Simulation summary

formula	symmetry	functional	result
Mo3Fe	Cmmm	DFT-r2SCAN	unscreened Drude plasma frequency ħω_p 6.18 eV; smallest principal value of unscreened ħω_p 3.40 eV; lowest plasmon excitation energy 11.18 eV; localized surface plasmon resonance quality factor −ε_1/ε_2 at 633 nm 0.12; opaque-surface solar absorptance α_sol 33 %; visible light transmittance of a 10 nm film 15 %
Ca5Pt4Au	P4/mmm	DFT-r2SCAN	unscreened Drude plasma frequency ħω_p 4.50 eV; smallest principal value of unscreened ħω_p 4.08 eV; lowest plasmon excitation energy 10.56 eV; localized surface plasmon resonance quality factor −ε_1/ε_2 at 633 nm 1.2; opaque-surface solar absorptance α_sol 33 %; visible light transmittance of a 10 nm film 35 %
BaZn2Sn2	I4/mmm	DFT-r2SCAN	unscreened Drude plasma frequency ħω_p 5.09 eV; smallest principal value of unscreened ħω_p 2.38 eV; lowest plasmon excitation energy 11.19 eV; localized surface plasmon resonance quality factor −ε_1/ε_2 at 633 nm 0.11; opaque-surface solar absorptance α_sol 37 %; visible light transmittance of a 10 nm film 22 %
SrPdSn	C2/m	DFT-r2SCAN	unscreened Drude plasma frequency ħω_p 3.61 eV; smallest principal value of unscreened ħω_p 2.40 eV; lowest plasmon excitation energy 11.26 eV; localized surface plasmon resonance quality factor −ε_1/ε_2 at 633 nm 0.43; opaque-surface solar absorptance α_sol 45 %; visible light transmittance of a 10 nm film 39 %
La6MgAl5	Cmmm	DFT-r2SCAN	unscreened Drude plasma frequency ħω_p 2.46 eV; smallest principal value of unscreened ħω_p 2.33 eV; lowest plasmon excitation energy 11.78 eV; localized surface plasmon resonance quality factor −ε_1/ε_2 at 633 nm 0.07; opaque-surface solar absorptance α_sol 39 %; visible light transmittance of a 10 nm film 18 %
Zr4ZnC2Sb	P-6m2	DFT-r2SCAN	unscreened Drude plasma frequency ħω_p 3.67 eV; smallest principal value of unscreened ħω_p 2.23 eV; lowest plasmon excitation energy 16.56 eV; localized surface plasmon resonance quality factor −ε_1/ε_2 at 633 nm 0.47; opaque-surface solar absorptance α_sol 43 %; visible light transmittance of a 10 nm film 38 %
CaCu3Sn2	C2/m	DFT-r2SCAN	unscreened Drude plasma frequency ħω_p 4.42 eV; smallest principal value of unscreened ħω_p 2.93 eV; lowest plasmon excitation energy 12.90 eV; localized surface plasmon resonance quality factor −ε_1/ε_2 at 633 nm 0.21; opaque-surface solar absorptance α_sol 42 %; visible light transmittance of a 10 nm film 33 %
Y2RuAuAl4	Amm2	DFT-r2SCAN	unscreened Drude plasma frequency ħω_p 3.61 eV; smallest principal value of unscreened ħω_p 2.62 eV; lowest plasmon excitation energy 15.32 eV; localized surface plasmon resonance quality factor −ε_1/ε_2 at 633 nm 0.04; opaque-surface solar absorptance α_sol 44 %; visible light transmittance of a 10 nm film 25 %
Ta2MoB2	P4/mbm	DFT-r2SCAN	unscreened Drude plasma frequency ħω_p 3.35 eV; smallest principal value of unscreened ħω_p 3.06 eV; lowest plasmon excitation energy 23.68 eV; opaque-surface solar absorptance α_sol 43 %; visible light transmittance of a 10 nm film 21 %; hyperbolic bandwidth 0.00 eV
Ti4CrCo3	P4/mmm	DFT-r2SCAN	unscreened Drude plasma frequency ħω_p 3.60 eV; smallest principal value of unscreened ħω_p 2.67 eV; lowest plasmon excitation energy 16.54 eV; opaque-surface solar absorptance α_sol 47 %; visible light transmittance of a 10 nm film 18 %; hyperbolic bandwidth 0.00 eV
Ca3Zn9Ge2	Immm	DFT-r2SCAN	unscreened Drude plasma frequency ħω_p 4.63 eV; smallest principal value of unscreened ħω_p 3.92 eV; lowest plasmon excitation energy 13.01 eV; localized surface plasmon resonance quality factor −ε_1/ε_2 at 633 nm 0.48; opaque-surface solar absorptance α_sol 31 %; visible light transmittance of a 10 nm film 21 %
TiNiB3	Cmcm	DFT-r2SCAN	unscreened Drude plasma frequency ħω_p 3.42 eV; smallest principal value of unscreened ħω_p 3.26 eV; lowest plasmon excitation energy 23.56 eV; opaque-surface solar absorptance α_sol 46 %; visible light transmittance of a 10 nm film 20 %; hyperbolic bandwidth 0.00 eV